[r²SCAN + harmonic transition-state theory] Al3Ni2 [P-3m1, #164], O diffusing interstitially, along the fastest axis, which lies in the (001) plane, O2 pressure of 1 bar, dilute-solution approximation, ignoring compound phases (remark: not checked against measurements; a lower path may have been missed; reaching this path from the most stable site may cost more; beyond the dilute limit, so only a formal value): log₁₀[Φ/(atoms m⁻¹ s⁻¹)] at 100 °C = 40.0, log₁₀[Φ/(atoms m⁻¹ s⁻¹)] at 400 °C = 29.9, log₁₀[Φ/(atoms m⁻¹ s⁻¹)] at 800 °C = 25.2
[optB88-vdW//rev-vdW-DF2] SiI2OC(CH3)(CHC(CH3)(O))(a) fragmentation to acac(a) + SiI2(a) on (011)-oriented, Si-terminated RhSi (MnP type, axes chosen so that b < a < c), acac: acetylacetonate (remark: not checked against measurements): ΔEr (each adsorbed species calculated separately) = 0.51 eV
[HSE06 on r²SCAN geometries] amorphous In-Ga oxide (In:Ga = 1:1), Ga atom (bonded to 4 O at 1.81 to 1.85 Å), defect-free, quenched sample 3 (remark: such values missed their lab check; a learned potential made the glass; the sign means little, as η is near 1): ⁷¹Ga quadrupolar coupling constant C_Q = -5.9 MHz
[scalar-relativistic r²SCAN] an isolated pair of neutral Zr and In atoms, lowest electronic state found: ε_HOMO(R = 0.7 Å) = -3.63 eV, ε_HOMO(R = 0.8 Å) = -3.50 eV, ε_HOMO(R = 0.9 Å) = -3.49 eV, ε_HOMO(R = 1 Å) = -3.48 eV, ε_HOMO(R = 1.1 Å) = -3.44 eV, ε_HOMO(R = 1.2 Å) = -3.94 eV
[a mean-field microkinetic model on RPBE//rev-vdW-DF2 (worse than guessing on published processes)] Ru(EtCp)2 + N2H4 thermal ALD of Ru on an Ru(10-15) substrate, doses: 10 Pa for 2 s then 100 Pa for 10 s, with 5 s purges (remark: this model missed its lab check; every site acts as a step edge in the model; the precursor already loosens a ligand as it lands; the model has no sink for the precursor's carbon, so any that stays limits growth; no growth of Ru; that may be false, as this functional puts deposition too far uphill; not yet steady): net Ru growth per cycle at 100 °C = 0.0063 atoms/nm²
[B3LYP-D4/C-PCM] first intermediate in the aqueous cleavage of the Si-N bond of Si(CH3)(NH2)2-NHSiH3 (a cluster model of SiCN) by F⁻, 3 further explicit waters, etchant at 1 mol/L, associative path; at this point: adduct: length of the Si–N bond to the leaving group = 1.759 Å, new Si–F bond length = 1.931 Å, angle θ between the newly formed bond and the bond to the leaving group (LG) = 83 degrees
[HSE06 on r²SCAN geometries] amorphous In-Ga-Zn oxide (In:Ga:Zn = 1:2:1), Zn atom (bonded to 5 O at 2.00 to 2.24 Å), defect-free, quenched sample 4 (remark: such values missed their lab check; a learned potential made the glass): nuclear quadrupole coupling constant C_Q of ⁶⁷Zn = 22.2 MHz
[r²SCAN-D4//PBE0-D3(BJ)] gas-phase reaction SiHMe(OEt)2 + NH3 → SiH(NH2)(OEt)2 + CH4 (remark: not checked against measurements; the barrier from the reactants' complex may be much higher): one-step activation enthalpy at 298 K relative to the separated reactants = 178.2 kJ mol⁻¹
[ωB97M-V/SMD//B3LYP-D4] SiH2(OH)-AsH2 (solvent: water), before the bond indicated by the dash is attacked: WBI(Si–As_leaving) = 0.99, IAO partial charge of the central Si = 0.97 e, IAO atomic charge on the departing As atom = -0.09 e, HOMO energy = -9.138 eV, E_LUMO (possibly a diffuse state) = 1.042 eV
[LAK] 1H-AlCaSi, after r2SCAN structural relaxation: ballistic-limit conductance per cross-sectional area, current crossing the (0001) plane = 0.289 ×10¹⁵ S/m², ballistic-limit conductance per cross-sectional area, current crossing the (10-10) plane = 0.417 ×10¹⁵ S/m², ballistic-limit conductance per cross-sectional area, current crossing the (11-20) plane = 0.413 ×10¹⁵ S/m², ballistic-limit conductance per cross-sectional area, current crossing the (10-11) plane = 0.387 ×10¹⁵ S/m²
[r²SCAN+rVV10] NiF2 (110) surface, reaction NiCl* + F* → Ni vacancy + NiFCl(g) at a top Ni atom (originally bonded to 5 F), 1.20 nm^2 surface supercell (remark: not checked against measurements; a state may be metastable): desorption energy of the volatile etch product = 5.07 eV
[HSE06] m-hafnium(IV) oxide, N(O), oxygen site having 3 hafnium neighbours, mean distance 2.08 Å, excess of spin-up over spin-down worth 1 μB at charge +2 and 0 μB at charge +1, charge +2 relaxed to a metastable form (remark: one charge is never the lowest (negative U); such energies were too low in their lab check): vertical transition energy for radiative electron capture, initial charge state +2 = 2.77 eV, vertical photoionization energy for electron emission from charge state +1 = 5.46 eV
[r²SCAN with semicore states] InGaZnO4 (amorphous, low density, 4.75 g/cm³), O atom (bonded to 1 In, 1 Ga and 2 Zn at 1.84 to 2.20 Å), undefected host, quenched structure no. 1 (remark: such values missed their lab check; a learned potential made the glass): C_Q (e²qQ/h) of ¹⁷O = 4.37 MHz
[CCSD(T)//PBE0-D3(BJ)] the gas-phase reaction Ni(Me-amd)2 → Ni(CH3NCNCH3)(Me-amd) + CH3, Me-amd: N,N'-dimethylacetamidinate (remark: not checked against measurements): reaction enthalpy ΔrH at T = 298 K = 344.0 kJ mol⁻¹
[B2GP-PLYP-D3(BJ)//ωB97X-D3(BJ)] reaction TiO(OH)2(g) + e⁻ → TiO(OH)(g) + OH⁻(g) (remark: not checked against measurements): Eth (thermochemical, 0 K) = 3.68 eV
[HSE06] W-site Al in free-standing 2H-WS2 single layer (remark: such sites, shapes and spins missed their lab check): nearest-neighbor Al–S distance in charge state +1 = 2.38 Å, net Bader charge of Al in the +1 charge state = 2.36 e, nearest-neighbor Al–S distance in charge state 0 = 2.40 Å, net Bader charge of Al in the 0 charge state = 2.37 e, nearest-neighbor Al–S distance in charge state -1 = 2.38 Å, net Bader charge of Al in the -1 charge state = 2.38 e
[ωB97X-D3(BJ)] intermediate in the gas-phase addition of HCHO to WO2Cl2 to form W(HCOO)(OH)Cl2, singlet, whose only reacting bonds are the old H-C and the new C-O: entropy relative to the separated reactants at 298 K and 1 bar = -173.2 J/(mol K), length of the additional W-O bond between the two reactants = 1.93 Å, Mayer bond index of the additional W–O bond joining the two reactants = 1.03, Σq_Hirshfeld (atoms of reactant 1) = 0.05 e
[B3LYP-D4/C-PCM with 12 explicit outer waters] aqueous [In(C3H3O4)(H2O)5]²⁺, octahedral, singlet, ligand bound by 1 carboxyl O, protonated at carboxyl O; ligand, in any protonation state: malonate: average In–O(carboxyl) bond length = 2.183 Å, average In–OH₂ bond length = 2.195 Å, H-bond count with outer waters (solute as donor) = 9, number of H-bonds accepted by the solute from the outer waters = 3
[transition-state theory on optB88-vdW//r²SCAN+rVV10] amorphous SiO2 with 4.1 OH per nm², reaction MoF6 → MoF5* + F* at a full inhibitor layer of bis(dimethylamino)dimethylsilane (bound by SiMe2(NMe2)2 + H* → SiC4H12N* + C2H7N; 2.1 per nm²), less one molecule per cell,, 1.45 nm² cell, gas at 10 Pa (remark: not checked against measurements; a product has no bond to the surface, and might desorb; its electronic state is in doubt; one patch of a glass that a learned potential made; the product can fall back, so it assumes a further step that takes 1 s; the reference layer relaxed to a lower form; the slab has a lower form; with estimated vibrations): log10 of the net rate per site in s⁻¹ at 250 °C, ignoring competing reactions = -10.7, log10 of the net rate per site in s⁻¹ at 400 °C, ignoring competing reactions = -8.2, log10 of the net rate per site in s⁻¹ at 550 °C, ignoring competing reactions = -7.1
[r2SCAN] amorphous In-Ga mixed oxide with a molar In-to-Ga ratio of 3:1, O atom (bonded to 4 In at 2.07 to 2.43 Å), undefected host, quenched structure no. 3 (remark: such values missed their lab check; a learned potential made the glass): C_Q (e²qQ/h) of ¹⁷O = -2.44 MHz, asymmetry parameter η of the electric field gradient tensor = 0.79
[HSE06 on r²SCAN geometries] amorphous In-Zn mixed oxide with a molar In-to-Zn ratio of 1:5, O atom (bonded to 5 Zn; 2.62 Å from the defect) at interstitial H (charge -1; as H on metal; nearest metals Zn at 1.6 Å, In at 2.1 Å, Zn at 2.6 Å, Zn at 3.2 Å and Zn at 3.2 Å) (remark: such values missed their lab check; a learned potential made the glass; usually not the lowest form at this charge): C_Q (e²qQ/h) of ¹⁷O = 2.55 MHz
[PBE0-D3(BJ)//ωB97X-D3(BJ)] the gas-phase dissociative electron attachment e⁻ + GaCl(NEtMe) → Ga(NEtMe) + Cl⁻ (remark: not checked against measurements): Eth (thermochemical, 0 K) = -0.97 eV
[r²SCAN with semicore states] amorphous In-Ga-Zn oxide (In:Ga:Zn = 4:2:3), Ga atom (bonded to 5 O at 1.84 to 2.10 Å), defect-free, quenched sample 1 (remark: such values missed their lab check; a learned potential made the glass; the sign means little, as η is near 1): ⁷¹Ga quadrupolar coupling constant C_Q = -9.1 MHz
[r2SCAN] amorphous phase of In-Ga-Zn-O with 1:1:2 cation stoichiometry, 36 Zn atoms, undefected host, quenched structure no. 3 (remark: such values missed their lab check; a learned potential made the glass): mean absolute ⁶⁷Zn quadrupolar coupling constant C_Q over all sites = 20.1 MHz, ⟨abs(C_Q)⟩ of ⁶⁷Zn over the 28 sites with 4 Zn–O bonds each = 20.5 MHz, ⟨abs(C_Q)⟩ of ⁶⁷Zn over the 7 sites with 5 Zn–O bonds each = 20.1 MHz
[r²SCAN+rVV10] bare W(110), reaction HfI4 → HfI3* + I* at a full inhibitor layer of (dimethylamino)trimethylsilane (bound by SiMe3(NMe2) → SiC5H14N* + ½ H2; 2.0 per nm²), 1.48 nm² cell (remark: not checked against measurements; the inhibitors move aside, over an unknown barrier; the top may be a constrained point on the way into the layer): energy of the transition state with respect to the separated reactants = -0.34 eV, ΔETS = ETS(with inhibitor) − ETS(without inhibitor), best site on each surface = 4.85 eV
[HSE06-D3(BJ)//r²SCAN+rVV10 with a ωB97M-V cluster correction] β-Si3N4(10-10) with NH2 and NH coverages of 4.5 and 4.5 nm⁻², etch step (*N)3Si(NH2) + HF(g) + HF(g) → (*N)2SiF(NH2) + *NH + HF(g) (HF breaking the Si-N back bond, with a second HF as the proton's relay), supercell cross-section 1.32 nm² (remark: r2SCAN+rVV10 missed its lab check on barriers; a higher saddle may lie on the way; a lower path may exist; the saddle covers only a later part of the step; the saddle covers only part of the step): Ea,rev (from adsorbed products) = 1.55 eV
[scalar-relativistic PBE0] free pair of neutral zirconium and tellurium atoms, lowest electronic state found, relative to the separated-atom limit (remark: not checked against measurements): interatomic potential energy U(r) at r = 0.35 Å = 8213.9 eV, interatomic potential energy U(r) at r = 0.4 Å = 5632.2 eV, interatomic potential energy U(r) at r = 0.45 Å = 4025.6 eV, interatomic potential energy U(r) at r = 0.5 Å = 2988.5 eV, interatomic potential energy U(r) at r = 0.6 Å = 1729.3 eV, interatomic potential energy U(r) at r = 0.7 Å = 1017.4 eV
[ωB97X-D3(BJ)] gaseous HfO⁺, doublet, cation of: hafnium monoxide: zero-point vibrational energy = 0.066 eV, harmonic wave number ν̃_harm = 1069 cm^-1
[rev-vdW-DF2] reaction AlH(CH3)2* → AlH(CH3)* + CH3* on Al/Ni-terminated NiAl(110) precovered with 8.5 CO per nm², cell cross-section 0.94 nm^2 (remark: this method missed its lab check on clean surfaces' barriers; the layer rearranges into a higher form than its reference, and a lower one may exist): activation energy of the reverse reaction from the separately adsorbed products = 0.27 eV
[r²SCAN+rVV10] tetragonal (P42/nmc) Hf0.5Zr0.5O2:Y with Y at a cation-site fraction of 12.5% and compensating V_O at an O-site fraction of 3.12%, in-plane cell vectors of the polar phase's (001) plane scaled by +2% biaxial strain, own orientation of lowest energy, one special quasi-random Hf14Zr14Y4O62 cell (remark: not checked against measurements; the tetragonal cell is distorted, and is tetragonal only on average): orientationally averaged ε∞ = 4.70
[r2SCAN] amorphous phase of In-Ga-Zn-O with 2:1:3 cation stoichiometry, Zn atom (bonded to 4 O; 3.66 Å from the defect) at an O vacancy holding two H (charge +2; as one H on metal and a hydroxyl; the missing O was bonded to 1 In and 3 Zn; nearest metals Zn at 1.7 Å, Zn at 2.2 Å, Zn at 2.2 Å, In at 2.5 Å and Zn at 3.0 Å) (remark: such values missed their lab check; a learned potential made the glass): nuclear quadrupole coupling constant C_Q of ⁶⁷Zn = 29.3 MHz, asymmetry parameter η of the electric field gradient tensor = 0.73
[LDA] Sr-substituted polar orthorhombic ZrO2 with Sr on 6.25% of cation sites and 3.12% of the O sites vacant to compensate it, ε_biax = -2%, (001) film, one Zr30Sr2O62 SQS, monodomain, axes: 1 long, 3 along P (P = 0 in fluorite) (remark: not checked against measurements; functionals disagree widely): effective piezoelectric coefficient d33,f of a clamped film along the film normal = -3.89 pm/V